DFT results

compound & case & method & remark & result \\
\hline
amorphous In2O3 & O atom (bonded to 3 In; 2.86 Å from the defect) at interstitial H (charge -1; as a hydroxyl; nearest metals In at 2.6 Å, In at 2.7 Å, In at 2.8 Å, In at 2.8 Å and In at 2.9 Å) & LAK on r²SCAN geometries & such values missed their lab check; a learned potential made the glass; metals trap two of the electrons, and in HSE06 such forms are almost never as stable as charge +1; includes a lasting rearrangement of the glass & quadrupole coupling C_Q of ¹⁷O 2.20 MHz \\
amorphous Ga$_2$O$_3$ (a-Ga$_2$O$_3$) & O atom (bonded to 3 Ga at 1.81 to 2.16 Å), defect-free quenched configuration #7 & r2SCAN & such values missed their lab check; a learned potential made the glass & quadrupole coupling C_Q of ¹⁷O 5.68 MHz; field-gradient asymmetry η 0.20 \\
amorphous InGaZnO4 (cooled at 3 K/ps) & O atom (bonded to 3 In and 1 Ga; 2.72 Å from the defect) at an O vacancy with one H 3.7 Å away (charge -1; as H on metal; the missing O was bonded to 1 In, 1 Ga and 2 Zn; the metals nearest to the vacant site are Ga at 1.2 Å, Ga at 1.7 Å, Ga at 2.8 Å, Zn at 3.0 Å and In at 3.3 Å) & r2SCAN & such values missed their lab check; a learned potential made the glass; it may ionize in a larger cell; metals trap two of the electrons, and in HSE06 such forms are almost never as stable as charge +1; the sign means little, as η is near 1 & quadrupole coupling C_Q of ¹⁷O 1.90 MHz; field-gradient asymmetry η 0.98 \\
amorphous In-Ga oxide (In:Ga = 1:2) & O atom (bonded to 1 In and 2 Ga; 3.63 Å from the defect) at interstitial H (charge +1; as a hydroxyl; nearest metals Ga at 2.3 Å, Ga at 2.4 Å, In at 2.5 Å, Ga at 3.0 Å and In at 3.0 Å) & r2SCAN & such values missed their lab check; a learned potential made the glass & quadrupole coupling C_Q of ¹⁷O 4.68 MHz; field-gradient asymmetry η 0.53 \\
amorphous 2:3:1 indium-gallium-zinc oxide & O atom (neighbours Ga at 1.89 Å (which has 4 O), In at 2.08 Å (6 O), In at 2.12 Å (6 O); 3.74 Å from the defect) at interstitial H (charge -1; as H on metal; nearest metals Ga at 1.9 Å, Ga at 2.0 Å, In at 2.0 Å, Zn at 2.6 Å and In at 3.3 Å) & HSE06 on r²SCAN geometries & such values missed their lab check; a learned potential made the glass; usually not the lowest form at this charge & quadrupole coupling C_Q of ¹⁷O 4.58 MHz; field-gradient asymmetry η 0.39 \\
amorphous In-Ga-Zn oxide (In:Ga:Zn = 1:3:6) & O atom (bonded to 2 Ga and 1 Zn; 3.76 Å from the defect) at interstitial H (charge -1; as a hydroxyl; nearest metals Zn at 2.4 Å, In at 2.6 Å, Ga at 2.6 Å, Ga at 2.6 Å and Zn at 2.7 Å) & LAK on r²SCAN geometries & such values missed their lab check; a learned potential made the glass; metals trap two of the electrons, and in HSE06 such forms are almost never as stable as charge +1 & quadrupole coupling C_Q of ¹⁷O 3.87 MHz \\
Ga-Zn-O in the amorphous phase (Ga:Zn at. ratio 2:1) & O atom (bonded to 2 Ga and 1 Zn at 1.82 to 1.95 Å), defect-free quenched configuration #6 & r2SCAN & such values missed their lab check; a learned potential made the glass & quadrupole coupling C_Q of ¹⁷O 4.86 MHz; field-gradient asymmetry η 0.27 \\
amorphous 2:1:1 indium-gallium-zinc oxide & O atom (bonded to 3 In; 2.89 Å from the defect) at an O vacancy holding one H (charge -1; as H on metal; the missing O was bonded to 1 In, 1 Ga and 1 Zn; nearest metals Ga at 1.5 Å, In at 1.8 Å, Zn at 2.1 Å, In at 3.6 Å and In at 3.6 Å) & r2SCAN & such values missed their lab check; a learned potential made the glass; it may ionize in a larger cell; metals trap two of the electrons, and in HSE06 such forms are almost never as stable as charge +1 & quadrupole coupling C_Q of ¹⁷O 4.61 MHz; field-gradient asymmetry η 0.09 \\
amorphous In-Ga-Zn oxide (In:Ga:Zn = 1:2:1) & O atom (bonded to 2 In and 2 Zn; 2.60 Å from the defect) at an O vacancy (charge 0; the missing O was bonded to 1 In and 2 Ga; nearest metals Ga at 1.5 Å, Ga at 1.8 Å, In at 2.9 Å, In at 2.9 Å and Zn at 3.2 Å) & LAK on r²SCAN geometries & such values missed their lab check; a learned potential made the glass & quadrupole coupling C_Q of ¹⁷O 2.44 MHz \\
In-Zn-O in the amorphous phase (In:Zn at. ratio 2:1) & O atom (bonded to 3 In and 1 Zn; 3.27 Å from the defect) at an O vacancy holding one H (charge -1; as H on metal; the missing O was bonded to 4 In; nearest metals In at 2.0 Å, In at 2.2 Å, In at 2.3 Å, In at 2.6 Å and Zn at 3.5 Å) & r2SCAN & such values missed their lab check; a learned potential made the glass; it may ionize in a larger cell; metals trap two of the electrons, and in HSE06 such forms are almost never as stable as charge +1; the sign means little, as η is near 1 & quadrupole coupling C_Q of ¹⁷O 1.63 MHz; field-gradient asymmetry η 0.96 \\
amorphous 1:4:1 indium-gallium-zinc oxide & O atom (bonded to 3 Ga; 1.70 Å from the defect) at an O vacancy holding two H (charge +2; as one H on metal and a hydroxyl; the missing O was bonded to 3 Ga; nearest metals Ga at 1.5 Å, Zn at 2.9 Å, Ga at 3.0 Å, Ga at 3.0 Å and Ga at 3.0 Å) & LAK on r²SCAN geometries & such values missed their lab check; a learned potential made the glass; includes a lasting rearrangement of the glass; the sign means little, as η is near 1 & quadrupole coupling C_Q of ¹⁷O -3.92 MHz \\
In-Zn-O in the amorphous phase (In:Zn at. ratio 1:1) & O atom (bonded to 1 In and 2 Zn; 3.20 Å from the defect) at an O vacancy (charge +2; the missing O was bonded to 1 In and 2 Zn; nearest metals Zn at 2.1 Å, Zn at 2.1 Å, In at 2.5 Å, In at 3.4 Å and Zn at 3.5 Å) & HSE06 on r²SCAN geometries & such values missed their lab check; a learned potential made the glass & quadrupole coupling C_Q of ¹⁷O -3.49 MHz \\